Calculated properties

rev-vdW-DF2 run on clean Cu(100), ordered monolayer of the carboxylic acid C13H23F3O2 (R-COOH → RCOO* + ½ H2, R = 12,12,12-trifluorododecyl), 4.51 molecules per nm², 2 per cell (remark: not checked against measurements) finished: reaction energy per molecule (from the uncoated surface and the gas, negative if favourable) = -1.86 eV, reaction energy per area (from the uncoated surface and the gas, negative if favourable) = -8.4 eV/nm², work function of the uncoated surface = 4.81 eV